rhombohedral La4Zn3Al in R-3m, #166 | r2SCAN | unscreened plasma frequency: 3.46 eV | root mean square (RMS) electron velocity on the Fermi surface: 3.32 ×10⁵ m/s | product of electrical resistivity ρ and carrier mean free path λ: 15.9 ×10⁻¹⁶ Ω m² | minimum plasma frequency: 3.22 eV | Drude plasma energy (maximum over directions): 3.57 eV | resistivity–mean free path product along the best axis: 14.9 ×10⁻¹⁶ Ω m²